Computed values

* SrLaZnRuO$_6$ (P2$_1$, No. 4), temperature: 300: DFT-HSE06 (remark: without scattering by spins) κ$_L$ along the highest-κ$_L$ direction (BTE, HSE06, 300 K) 3.18 W m⁻¹ K⁻¹, κ$_L$,avg (300 K, isotopically pure, BTE, HSE06) 3.04 W m⁻¹ K⁻¹, lattice contribution to the a-axis thermal conductivity at 300 K (HSE06 + BTE) 3.14 W m⁻¹ K⁻¹, κ$_L$ along b at 300 K (BTE, HSE06) 2.76 W m⁻¹ K⁻¹, lattice thermal conductivity along the c axis at 300 K (BTE, HSE06) 3.17 W m⁻¹ K⁻¹
* NbVO$_4$ (C2/m, No. 12), temperature: 300: DFT-HSE06 (remark: without scattering by spins) κ$_L$ along the highest-κ$_L$ direction (BTE, HSE06, 300 K) 13.48 W m⁻¹ K⁻¹, κ$_L$,avg (300 K, isotopically pure, BTE, HSE06) 9.88 W m⁻¹ K⁻¹, lattice contribution to the a-axis thermal conductivity at 300 K (HSE06 + BTE) 7.38 W m⁻¹ K⁻¹, κ$_L$ along b at 300 K (BTE, HSE06) 13.48 W m⁻¹ K⁻¹, lattice thermal conductivity along the c axis at 300 K (BTE, HSE06) 8.73 W m⁻¹ K⁻¹
* Cs$_2$Pd$_3$S$_4$ (Fmmm, No. 69), temperature: 300: DFT-HSE06 κ$_L$ along the highest-κ$_L$ direction (BTE, HSE06, 300 K) 4.22 W m⁻¹ K⁻¹, κ$_L$,avg (300 K, isotopically pure, BTE, HSE06) 2.88 W m⁻¹ K⁻¹, four-phonon scattering rate normalized to the total rate for heat-carrying phonons at 300 K (BTE at the HSE06 level) 19.9 %, thermal-conductivity-weighted median phonon mean free path at 300 K from HSE06 BTE calculations 14.8 nm, lattice contribution to the a-axis thermal conductivity at 300 K (HSE06 + BTE) 4.22 W m⁻¹ K⁻¹, κ$_L$ along b at 300 K (BTE, HSE06) 3.62 W m⁻¹ K⁻¹
* LiSrSb (Pnma): DFT-HSE06 κ$_L$ along the highest-κ$_L$ direction (BTE, HSE06, 300 K) 3.97 W m⁻¹ K⁻¹
* Ag$_2$CdGeTe$_4$ (I-4, No. 82), temperature: 300: DFT-HSE06 κ$_L$ along the highest-κ$_L$ direction (BTE, HSE06, 300 K) 1.30 W m⁻¹ K⁻¹, κ$_L$,avg (300 K, isotopically pure, BTE, HSE06) 1.26 W m⁻¹ K⁻¹, four-phonon scattering rate normalized to the total rate for heat-carrying phonons at 300 K (BTE at the HSE06 level) 23.9 %, thermal-conductivity-weighted median phonon mean free path at 300 K from HSE06 BTE calculations 82.3 nm, lattice contribution to the a-axis thermal conductivity at 300 K (HSE06 + BTE) 1.23 W m⁻¹ K⁻¹, κ$_L$ along b at 300 K (BTE, HSE06) 1.23 W m⁻¹ K⁻¹
* SrZn$_2$As$_2$ (P-3m1, No. 164), temperature: 300: DFT-HSE06 κ$_L$ along the highest-κ$_L$ direction (BTE, HSE06, 300 K) 5.10 W m⁻¹ K⁻¹, κ$_L$,avg (300 K, isotopically pure, BTE, HSE06) 4.55 W m⁻¹ K⁻¹, four-phonon scattering rate normalized to the total rate for heat-carrying phonons at 300 K (BTE at the HSE06 level) 6.5 %, thermal-conductivity-weighted median phonon mean free path at 300 K from HSE06 BTE calculations 40.6 nm, lattice contribution to the a-axis thermal conductivity at 300 K (HSE06 + BTE) 5.10 W m⁻¹ K⁻¹, κ$_L$ along b at 300 K (BTE, HSE06) 5.10 W m⁻¹ K⁻¹
* Ruddlesden–Popper Sr$_4$Ti$_3$O$_{10}$, temperature: 300: DFT-HSE06 κ$_L$ along the highest-κ$_L$ direction (BTE, HSE06, 300 K) 4.71 W m⁻¹ K⁻¹, κ$_L$,avg (300 K, isotopically pure, BTE, HSE06) 3.81 W m⁻¹ K⁻¹, four-phonon scattering rate normalized to the total rate for heat-carrying phonons at 300 K (BTE at the HSE06 level) 18.0 %, thermal-conductivity-weighted median phonon mean free path at 300 K from HSE06 BTE calculations 1.8 nm, lattice contribution to the a-axis thermal conductivity at 300 K (HSE06 + BTE) 4.71 W m⁻¹ K⁻¹, κ$_L$ along b at 300 K (BTE, HSE06) 4.71 W m⁻¹ K⁻¹
* Ca$_4$PdO$_6$ (R-3c, No. 167): DFT-HSE06 κ$_L$ along the highest-κ$_L$ direction (BTE, HSE06, 300 K) 5.02 W m⁻¹ K⁻¹